Calculations on intermetallic Nb5Fe (P4/mmm) (+1.6% equibiaxial strain in (001)) with r²SCAN yield an average volume per atom of 17 Å³/atom. Calculations on the lanthanum nickel phosphide LaNi2P2 (I4/mmm) (in the unit cell of ZrNi2P2) with WC yield an average DOS within approximately ±0.2 eV of the Fermi level of 0.294 states/eV per atom.